{"compound": "reaction of [Cu(C2H8N2)2(H2O)]²⁺ with C2H8N2 in water to give [Cu(C2H8N2)3]²⁺ and H2O", "system": "ligand, in any protonation state: ethylenediamine", "method": "r2SCAN-D4/SMD//B3LYP-D4 with 12 explicit outer waters", "remark": "the same calculation in ωB97M-V/SMD missed its lab check; the method's mean absolute error on like measurements is 2.9 log units; a structure keeps a stray imaginary mode", "log10 of the stability constant at 25 °C": -2.1}
{"compound": "conversion of [Ru(C2H7NO)(H2O)4]²⁺ to [Ru(C2H7NO)2(H2O)2]²⁺ in water with uptake of one C2H7NO and loss of 2 H2O", "system": "ligand, in any protonation state: ethanolamine", "method": "ωB97M-V/SMD//B3LYP-D4 with 12 explicit outer waters plus a DLPNO-CCSD(T) correction found without them", "remark": "the same calculation in ωB97M-V/SMD missed its lab check; the method's mean absolute error on like measurements is 2.3 log units", "log10 of the stability constant at 25 °C": 11.3}
{"compound": "the aqueous equilibrium [Ce(C3H2O4)2(H2O)4]⁻ + C3H2O4²⁻ ⇌ [Ce(C3H2O4)3(H2O)2]³⁻ + 2 H2O", "system": "ligand, in any protonation state: malonate", "method": "r2SCAN-D4/SMD//B3LYP-D4 with no outer waters", "remark": "the same calculation in ωB97M-V/SMD missed its lab check; the method's mean absolute error on like measurements is 10.1 log units; Ce's f orbital was held fixed, which can move it by several kJ/mol", "log10 of the stability constant at 25 °C": 6.1}
{"compound": "[Pt(CH3N5)(OH)(H2O)2]⁺(aq) + CH2N5⁻(aq) ⇌ [Pt(CH2N5)2(H2O)2](aq) + H2O", "system": "ligand, in any protonation state: 5-aminotetrazolate", "method": "ωB97M-V/C-PCM//B3LYP-D4 with no outer waters", "remark": "the same calculation in ωB97M-V/SMD missed its lab check", "log10 of the stability constant at 25 °C": 13.1}